Simulation summary

We ran HSE06 on the (101) facet of BaMgAsH (No. 129) (11.9 Å film) and found that its distance between the film's outermost nuclei is 11.19 Å and its shortest distance between two atoms is 2.525 Å.
We ran HSE06 on the (0001) surface of hexagonal YH3O3 (P63/m) (3.5 Å film) and found that its distance between the film's outermost nuclei is 4.020 Å and its shortest distance between two atoms is 0.957 Å.
We ran PBEsol on the (001) facet of EuH$_2$ (No. 62) (10.4 Å film) and found that its distance between the film's outermost nuclei is 8.877 Å and its shortest distance between two atoms is 2.272 Å.
We ran HSE06 on the (100) facet of K$_2$PtH$_4$ (No. 136) (5.6 Å film) and found that its distance between the film's outermost nuclei is 4.850 Å and its shortest distance between two atoms is 1.641 Å.
We ran r²SCAN on the (010) facet of PtPdSi (No. 38) (14.9 Å film) (remark: doubtful: the cells may differ in a second way, such as a distortion that only some of them made, so their differences needn't come from the stated change) and found that its distance between the film's outermost nuclei is 14.00 Å.
When the (001) facet of MgGaAs (No. 5) (15.0 Å film) is calculated with r²SCAN, the distance between the film's outermost nuclei is 12.09 Å.
We ran r²SCAN on the (112̄0) surface of cobalt platinum nickel silicide (CoPtNiSi₃) (R3m, No. 160) (film thickness 3.7 Å) (remark: doubtful: the cells may differ in a second way, such as a distortion that only some of them made, so their differences needn't come from the stated change) and found that its distance between the film's outermost nuclei is 2.629 Å.
We ran HSE06 on the (110) facet of SrHN (No. 107) (15.9 Å film) and found that its distance between the film's outermost nuclei is 15.19 Å and its shortest distance between two atoms is 1.029 Å.